Calculated properties

[r²SCAN+U] tetragonal Co1 F6 Li1 V1 (P42nm, No. 102): magnetization M = 0.00 μB per atom
[PBE0] ZrF4 (I4/mmm): magnetization M = 0.00 μB per atom